Calculated properties

Q: What does DFT (PBEsol) give for a thin film exposing the (010) face of Cd2HgTe3 (about 14 Å thick ({110} on the underlying cubic axes), with Se for the outermost Te)?
A: The average nearest-neighbor distance is 2.710 Å, the out-of-plane distance between the outermost atoms is 11.47 Å and the substituent–host nearest-neighbor distance in the film is 2.628 Å.

Task: estimate the SCAN+rVV10 result for magnesium-site cobalt (CoMg) in CaTi2O4-type magnesium aluminium oxide (1 in 6).
Answer: total spin moment m_s of the cell 3 Bohr magnetons and maximum spin magnetic moment on a single atom 2.686 Bohr magnetons